DFT results

Calculations on the P4/nmm HfSiS(001)/I4mm BaSrTi2O6(110) [perovskite (100)] interface with r²SCAN+rVV10 with HSE06 band edges (remark: this method failed a lab check: a barrier's change between two metals on one substrate) yield a ΦBn of 0.976 eV and a ΦBp of 2.33 eV.

With r²SCAN+rVV10, we obtain for a F-43m BeSe(110)/P4_2/mnm GeO2(110) stack, lattice match 2 an ideal work of separation of 0.369 J m-2, a smallest cross-interface atomic separation of 1.57 angstrom and a potential step due to the interface dipole of -0.0348 eV.

With r²SCAN+rVV10 with HSE06 band edges, we obtain for a Sc(0001) coating on rock salt-type KBr(001) a ΦBn of 0.579 eV.

Calculations on the (010) SrMg5Si2 surface (Immm, #71) with r²SCAN yield a workfunction of 3.0 eV.

Calculations on the Pbcn Mo2C(111)/I-42d SiO2(001) interface with r²SCAN+rVV10 with HSE06 band edges (remark: this method failed a lab check: a barrier's change between two metals on one substrate) yield a ΦBn of 3.06 eV and a ΦBp of 4.77 eV.

Calculations on an I4/mmm Ba2ZnN2(001)/I-42m Cu2CdGeSe4(001) stack with r²SCAN+rVV10 yield an ideal work of separation of 1.11 J m-2, a smallest cross-interface atomic separation of 1.89 angstrom and a potential step due to the interface dipole of -2.51 eV.

With r²SCAN+rVV10 with HSE06 band edges, we obtain for a Pnma Sr2Sn(100)/I-4 ZnGa2S4(100) stack an Ev(Sr2Sn) - Ev(ZnGa2S4) of 2.83 eV and an Ec(Sr2Sn) - Ec(ZnGa2S4) of -0.216 eV.

With r²SCAN+rVV10 with HSE06 band edges, we obtain for the Fm-3m Pd(111)/Cc Cu2SiS3(010) interface (remark: this method failed a lab check: a barrier's change between two metals on one substrate) a ΦBn of 1.38 eV and a ΦBp of 1.13 eV.